Simulation summary

Calculations on the (001) rock-salt ScP surface (8.0 Å slab) with DFT (LDA) yield a density of states within about 0.2 eV of the Fermi energy of 0.148 states/eV per atom.
Calculations on the (100) La2Si3N4O3 surface (P-421m, No. 113) (7.8 Å slab) with DFT-r2SCAN (remark: doubtful: it includes the strain energy of another functional's geometry) yield an E_surf of 2.32 J/m2.